Simulation summary

Ga-Zn-O in the amorphous phase (Ga:Zn at. ratio 1:5), Ga atom (bonded to 4 O at 1.83 to 1.87 Å), quenched structure 5, no defects
functional: HSE06 on r2SCAN geometries
remark: such values missed their lab check; a learned potential made the glass
nuclear quadrupole coupling constant C_Q of ⁷¹Ga: -9.9 MHz

Cu diffusion along the Σ3(111)[1$\bar{1}$0] symmetric tilt GB in fcc Rh
functional: RPBE
remark: the same calculation in r2SCAN missed its lab check
segregation energy relative to the most stable site in bulk Rh (negative = favourable): -0.09 eV